Calculated properties

r2SCAN+rVV10 on rev-vdW-DF2 geometries run on bare Cu2O(111), ordered monolayer of the thiol C6HF5S (R-SH → RS* + H*, R = pentafluorophenyl, H* on a surface anion), 3.23 molecules per nm², 2 per cell (remark: not checked against measurements; a non-stoichiometric surface may be more stable; the molecules pull a cation off the surface, and may etch it) finished: per-molecule reaction energy ΔEr (from the uncoated surface and gaseous reactant, ΔEr < 0 favorable) = -2.46 eV
ωB97M-V/C-PCM//B3LYP-D4 run on Ti-N cleavage by Cl⁻(aq) in Ti(OH)3-NHTi(OH)3 (oxidized Ti nitride surface, cluster model), 3 additional explicit waters, etchant concentration 1 mol/L, via initial coordination of the entering group to the metal (remark: this method missed its lab check; a lower path may exist; the metal has fewer neighbors than in many solids, so may react far more easily than its film; the metal may hold too few waters; ωB97M-V's barriers on metals are below measured ones; forms with a further bridge, which can be much lower, were left out) finished: ΔG‡(25 °C, largest rise from reactants or any earlier minimum) = 118.3 kJ/mol, log₁₀(k_TST/s⁻¹) per bond (25 °C, [etchant] = 1 M) = -7.9
r2SCAN meta-GGA run on Al substituting for Mo at the coincidence interface of tetragonal MoSi2(110) with Ti-terminated TiN(111), one solute atom per 0.71 nm², matched at 4:9 surface cells, rotated by 0.1°, TiN strained by 0.9% and 0.6% (remark: this method missed its lab check; an idealized interface, with no sites tried inside the TiN; the conductor would break within itself first) finished: Rice-Wang change in cleavage work per impurity atom (negative when embrittling), impurity left on the TiN side of the cleaved interface = 0.00 eV, change in Griffith work of interfacial separation due to the solute, per unit area, solute on the TiN free surface after cleavage = 0.00 J m-2
DD-PBE0 on HSE06 geometries run on 4H-SiC in P63mc, Cu on Si's site, 4H polytype, charge +1, spin 1, on the hexagonal site of Si, about C1 symmetry, nucleus: C with 3 Si at 1.88 to 1.90 Å and 1 Cu at 2.02 Å, 3.27 Å from the atom with the most spin finished: A_iso(¹³C) = 5.25 MHz, anisotropic ¹³C HFC A_aniso (A∥ = A_iso + 2A_aniso) = 3.65 MHz, integrated spin magnetization in the atom's Voronoi volume = 0.081 electrons
ωB97X-D3(BJ) run on gaseous AsI2⁻, singlet, anion of: arsenic diiodide (remark: a ground state's spin is unsure) finished: zero point energy (ZPE) = 0.033 eV
CCSD(T)//ωB97X-D3(BJ) run on production of OH⁻ plus HfCl by dissociative attachment of a free electron to vapor-phase HfCl(OH) (remark: not checked against measurements; the spin-orbit correction may lower a closed shell slightly too much) finished: thermochemical threshold at 0 K = 4.04 eV
rev-vdW-DF2 run on surface reaction CH3NH* → CH3N* + H* on the Ni-terminated δ-Ni2Si(100) surface (axes b < a < c) finished: N-H bond length in the transition state (breaking bond) = 1.49 Å, magnitude of the TS imaginary frequency with the slab atoms held fixed = 988 cm^-1, net atomic Bader charges summed over the adsorbate in the transition state = -0.85 e, ΔE_ZPE‡ for the forward reaction = -0.18 eV
rev-vdW-DF2//r2SCAN+rVV10 run on O-terminated TiN(111) with 1 ML O on the sites of the next N layer and H on 1/3 of the O atoms, (cyclopentadienyl)tris(dimethylamido)hafnium adsorbed, A = 0.93 nm² per cell (remark: not checked against measurements; crowded by its periodic images) finished: adsorption energy of the intact molecule, negative when bound = -1.27 eV
r2SCAN-D4/SMD//B3LYP-D4 run on HF + In(OH)2(OGa(OH)2(H2O))(H2O) = GaF(OH)2(H2O) + In(OH)3(H2O) (aqueous, left to right), undissociated species, c = 1 mol/L, pure H2O as implicit solvent only (remark: checked against only a few measurements; the continuum hydrates HF too weakly) finished: ΔrG(25 °C) = -3.5 kJ/mol
rev-vdW-DF2 run on BuNH2 adsorbed on W(110), with half a layer of O in threefold hollows (2×1), not dissociated, surface concentration 0.88E14 cm-2 finished: d_min(N_ads-W_surf) = 2.33 Å
r2SCAN+rVV10//rev-vdW-DF2 run on cyclo[C(CCH)CHCH(O)CHCH]* + O* → cyclo[C(CC)CHCH(O)CHCH]* + OH* on Ru(10-11) (remark: the same calculation in rev-vdW-DF2 missed its lab check) finished: reaction barrier referenced to the separately adsorbed reactants = 1.76 eV
r2SCAN meta-GGA run on amorphous InGaZnO_x (In/Ga/Zn molar ratio 4/1/1), O atom (neighbours Ga at 1.83 Å (which has 5 O), In at 2.09 Å (6 O), In at 2.18 Å (5 O)), sample 3, generated by quenching, no defect introduced (remark: not checked against measurements; a learned potential made the glass) finished: O 1s XPS binding energy shift (initial-state approximation) referenced to the mean of all O sites in the defect-free film = -0.47 eV
RPBE//rev-vdW-DF2 run on surface decomposition of CNH2* to CNH* + H* on the Si termination of tetragonal-phase WSi2(112) (remark: the surface itself rearranges) finished: ETS − EIS, with the adsorbed reactant as initial state = 1.01 eV
ωB97X-V run on activated complex through which WOF4 and Zn(C2H5)2 exchange ligands in the gas phase to form WO(C2H5)F3 and Zn(C2H5)F, along the singlet reaction coordinate finished: r_Zn–F (forming bond) = 2.02 Å, Mayer bond order of the forming Zn-F bond = 0.31
HSE06 on r2SCAN+rVV10 geometries run on zinc blende AlN co-doped with 33.3% Mg and 16.7% V on the cation sites, relaxed lattice parameters and positions (zero stress), one Al24Mg16V8N48 SQS, no configurational averaging (remark: not checked against measurements) finished: total energy relative to the wurtzite structure = 45.4 meV per formula unit
HSE06 on r2SCAN geometries run on amorphous GaZnO_x (Ga/Zn = 1/2), Ga atom (neighbours O at 1.89, 1.96, 1.98 and 2.08 Å; H at 1.63 Å; nearest metal Ga at 2.96 Å; 1.63 Å from the defect) at an O vacancy holding one H (charge -1; as H on metal; the missing O was bonded to 1 Ga and 3 Zn; nearest metals Zn at 1.5 Å, Zn at 1.6 Å, Zn at 1.8 Å, Zn at 2.0 Å and Zn at 3.3 Å) (remark: such values missed their lab check; a learned potential made the glass; metals trap two of the electrons, and in HSE06 such forms are almost never as stable as charge +1) finished: gallium-71 quadrupolar coupling C_Q = -26.1 MHz, EFG asymmetry parameter η = 0.62
r2SCAN meta-GGA run on amorphous InGaZnO_x (In/Ga/Zn molar ratio 3/1/2), O atom (bonded to 2 In and 1 Ga; 3.05 Å from the defect) at an O vacancy holding two H (charge 0; as two H on metals; the missing O was bonded to 2 In and 1 Ga; nearest metals Ga at 1.8 Å, In at 2.1 Å, In at 2.4 Å, Ga at 3.4 Å and Zn at 3.5 Å) (remark: such values missed their lab check; a learned potential made the glass) finished: nuclear quadrupole coupling constant C_Q of ¹⁷O = 5.12 MHz, EFG asymmetry parameter η = 0.44
B3LYP-D4/C-PCM run on the first transition state in the aqueous cleavage of the Si-H bond of Si(AsH2)(SiH3)(OH)-H (a cluster model of silicon with arsenic) by HF2⁻, 3 further explicit waters, etchant at 1 mol/L, associative path; at this point: Si-F forms finished: silicon–hydrogen separation along the bond to the leaving group = 1.485 Å, magnitude of the imaginary wavenumber = 103 cm^-1, length of the partially formed Si-F bond = 2.149 Å, angle θ between the incipient bond and the bond to the leaving group (LG) = 81 deg
PBEsol ΔSCF on r2SCAN+rVV10 geometries run on hydroxylated (-111) face of monoclinic-phase HfO2 bearing 2.3 terminal and 2.3 bridging OH groups per square nanometer, Br atom (bonded to Hf of the surface; accepting 2 H bonds from O) of reacted HBr (split into Br (on Hf) and H (on O)), coverage 0.76 × 10¹⁴ cm⁻² (remark: not checked against measurements; other products may be lower) finished: Br 3d5/2 core-level shift (CLS) from the line of Br bound to H in gas-phase HBr = -3.56 eV
ωB97M(2)//PBE0-D3(BJ) run on gas-phase reaction [ZnMe(NEt2)]2 → 2 ZnMe(NEt2) (remark: not checked against measurements) finished: enthalpy of dissociation at 298 K = 121.8 kJ/mol
B2GP-PLYP-D3(BJ)//ωB97X-D3(BJ) run on I atom loss from gaseous CBrI to form CBr (remark: not checked against measurements) finished: BDE(0 K) = 1.99 eV
ωB97X-D3(BJ) run on gaseous Hacnac⁻, doublet, anion of: 4-methylamino-3-penten-2-one (remark: more diffuse functions might bind the anion more; the ion is at best metastable) finished: algebraically smallest Hirshfeld charge of an individual CH3 moiety = -0.09 e, maximum Hirshfeld partial charge among the CH3 groups = -0.01 e, minimum Hirshfeld atomic charge among C atoms with no attached H = -0.08 e, max. Hirshfeld charge per C atom bearing no H = -0.03 e, Hirshfeld group charge of NH = -0.12 e, Hirshfeld group charge of CH = -0.18 e
r2SCAN meta-GGA run on O impurity at the Sigma 3 (112) symmetric tilt boundary about [1-10] in bcc Mo, one solute per 0.73 nm² of GB, occupying the most loosely packed Mo site (remark: this method missed its lab check; the solute relaxes over 1 Å off that site) finished: E_seg relative to an interstitial site in bulk Mo (negative if bound) = 0.22 eV
rev-vdW-DF2 run on the reaction SiHF* → SiH* + F* on Mo/Si-terminated tetragonal MoSi2(110) (remark: this method missed its lab check) finished: ETS − EIS, with the adsorbed reactant as initial state = 0.82 eV
HSE06 ΔSCF on r2SCAN+rVV10 geometries run on clean Si(100)-p(2×2) surface with asymmetric dimers, O atom (bonded to C, and to Si of the surface) of intact adsorbed EtCOOH, coverage 0.85 × 10¹⁴ cm⁻² finished: oxygen 1s ionisation energy referred to the adsorbate-free surface's vacuum level after calibration against a single measured line = 536.04 eV
PBE0-D3(BJ) on r2SCAN+rVV10 geometries run on porous low-k organosilicate glass (SiCOH) with two methyl groups per three Si atoms (simulated as Si27C18O45H54), reaction Si-O + HF → Si-F + H-O of one molecule with one Si-O bond, site-averaged over 3 representative bonds (remark: barely checked against measurements; the glass is a bond-switching model; probably about 0.2 eV too low, to judge by coupled cluster on molecules) finished: barrier height ΔE‡ relative to the infinitely separated molecule and glass = 1.04 eV, activation energy relative to the molecule's lowest-energy state next to the bond = 1.45 eV
r2SCAN+rVV10 run on short-circuited Pt(111)/wurtzite Al0.67Sc0.33N(0001)/Pt(111) capacitor, thickness 16 cation planes, cation-ordered alloy (zigzag chains of the less abundant cation), fcc-Pt strained in plane to the ferroelectric, atomically sharp interfaces, monodomain (remark: not checked against measurements) finished: zero-field surface-normal polarization of the local structure at mid-thickness (layered hexagonal P6₃/mmc phase taken as P = 0) = 107.3 μC/cm², D (mid-film) = 107.7 μC/cm², perpendicular strain ε⊥ at the centre of the film, measured from bulk with the same in-plane lattice = 0.1 %, avg. out-of-plane polar cation–anion offset (bulk) = 0.50 Å
r2SCAN-D4//ωB97X-D3(BJ) run on the gas-phase ion-pair formation e⁻ + MoO2Cl2(NHMe2) → MoOCl2(NHMe2)⁺ + O⁻ + e⁻ (remark: not checked against measurements) finished: thermochemical threshold at 0 K = 11.46 eV
harmonic transition-state theory on r2SCAN+rVV10//rev-vdW-DF2 run on dissociation of adsorbed N2O into adsorbed NO and N on Ni(111) (remark: the same calculation in rev-vdW-DF2 missed its lab check on barriers) finished: decadic logarithm of the forward rate coefficient in s⁻¹ at 200 °C = 6.7, decadic logarithm of the forward rate coefficient in s⁻¹ at 300 °C = 7.9, decadic logarithm of the forward rate coefficient in s⁻¹ at 400 °C = 8.7, log₁₀(k_−1/s⁻¹), reverse step, per site with θ = 1 for each reacting adsorbate, T = 300 °C = -3.0, log10 of the probability of reaction per surface impingement from the gas at 300 °C = -0.4
ωB97M-V//ωB97X-D3(BJ) run on the gas-phase dissociation C2F5CN⁻ (much stretched) → CF2CN⁻ + CF3, parent molecule: pentafluoropropionitrile (remark: not checked against measurements) finished: 0 K dissociation energy = 2.18 eV
HSE06 on r2SCAN+rVV10 geometries run on tantalum-doped 2H-MoS2 (P63/mmc) at a doping level of 7.7×10²⁰ atoms/cm³ (4.17% Mo-site substitution), bulk layered material, ordered neutral dopants, lattice constants fixed at pristine r2SCAN+rVV10 values, SOC neglected (remark: this method missed its lab check) finished: c-axis optical effective mass of the pure host with the Fermi level rigidly shifted to give the same hole density = 0.991 m_e, m_opt,⊥c of the pristine host under rigid-band hole doping to the same carrier concentration = 0.732 m_e
r2SCAN meta-GGA run on InGaZnO4 in the amorphous phase, O atom (bonded to 2 In and 1 Ga at 1.81 to 2.12 Å), sample 3, generated by quenching, no defect introduced (remark: such values missed their lab check; a learned potential made the glass) finished: nuclear quadrupole coupling constant C_Q of ¹⁷O = 5.41 MHz, EFG asymmetry parameter η = 0.72